Simulation summary

At the GGA-PBEsol level, Hf2ZrNi [P4/mmm] shows an electron-phonon resistivity at 300 K of 34.6 uOhm cm.

According to r²SCAN, Ru₇Pt [#187] has an electron-phonon resistivity at 300 K of 11.4 uOhm cm.

According to r²SCAN, PtAg [#187] has an electron-phonon resistivity at 300 K of 4.4 uOhm cm.

At the r²SCAN level, TiMoC [Cm] shows an electron-phonon resistivity at 300 K of 71.2 uOhm cm.

At the GGA-PBEsol level, BaZnGa₂Ge [#119] shows an electron-phonon resistivity at 300 K of 38.0 uOhm cm.

According to r²SCAN, YZn₂Al [#166] has an electron-phonon resistivity at 300 K of 24.0 uOhm cm.

According to GGA-PBEsol, Ca₂Zn₂SiGe [#187] (remark: doubtful) has an electron-phonon resistivity at 300 K of 76.1 uOhm cm.

At the r²SCAN level, Zr₂TiHfN₄ [#156] shows an electron-phonon resistivity at 300 K of 23.8 uOhm cm.

At the r²SCAN level, LaPt₂Al₃ [#191] shows an electron-phonon resistivity at 300 K of 24.3 uOhm cm.

At the r²SCAN level, TiMoNiAl [#216] (remark: doubtful) shows an electron-phonon resistivity at 300 K of 64.2 uOhm cm.

At the r²SCAN level, SrNiGe₃ [#107] shows an electron-phonon resistivity at 300 K of 20.6 uOhm cm.

According to r²SCAN, Pt₄AuCu [#123] has an electron-phonon resistivity at 300 K of 13.3 uOhm cm.

Measurements on Nb (Im-3m) find a resistivity of 12.5 μΩ cm (273.15 K, high purity). At the GGA-PBEsol level, Nb shows an electron-phonon resistivity at 300 K of 16.4 uOhm cm.

At the r²SCAN level, MgHf₄InN₂ [#187] shows an electron-phonon resistivity at 300 K of 49.4 uOhm cm.

At the GGA-PBEsol level, ScPtGa [#187] shows an electron-phonon resistivity at 300 K of 46.4 uOhm cm.

According to r²SCAN, SrZn₃ [#166] has an electron-phonon resistivity at 300 K of 17.2 uOhm cm.